Formula & Space group & Case & Method & Remark & Surface formation energy [J/m^2] & expt. \\
\hline
BaLaAu₂Sn₂ (11-20) surface & #164 & 9.6 Å slab & N12 & doubtful: it includes the strain energy of another functional's geometry & 0.75 & - \\
YGa₃ (10-11) surface & #166 & 10.4 Å slab & vdW-DF3-opt2 & doubtful: it includes the strain energy of another functional's geometry & 1.10 & - \\
Li2BaGeO4 & I-42m & (100) surface, 5.4 Å film & PBEsol & - & 0.76 & - \\
copper sesquioxide (010) surface & #43 & 8.9 Å slab & LDA+U & doubtful: it includes the strain energy of another functional's geometry & 1.66 & - \\
RuIr₂Co₂ (10-11) surface & #166 & 9.1 Å slab & SevenNet-0 (machine-learned potential) & - & 2.58 & - \\
Ba2CaNbO6 & C2/m & (010) surface, 8.9 Å film & LDA & doubtful: it includes the strain energy of another functional's geometry & 1.21 & - \\
MnGa₃ (100) surface & #136 & 6.2 Å slab & r2SCAN & doubtful & 1.25 & - \\
AlSiP₃ (001) surface & #62 & 12.1 Å slab & PET-OMAD-S (machine-learned potential) & - & 0.77 & - \\
NaCd₄As₃ (11-20) surface & #166 & 4.4 Å slab & LDA & doubtful: it includes the strain energy of another functional's geometry & 0.56 & - \\
La3RhNi2Sn3 & P-62m & (10-10) surface, 12.8 Å film & SevenNet-0 (machine-learned potential) & - & 0.82 & - \\
beta-cobalt metal (110) surface & - & 8.6 Å slab & MACE-MPA-0 (machine-learned potential) & - & 2.63 & Co (Fm-3m): mean surface energy 1.95 J/m² (solid at melting point) \\
Y₂RhSn (100) surface & #11 & 11.6 Å slab & optB88-vdW & doubtful: it includes the strain energy of another functional's geometry & 1.10 & - \\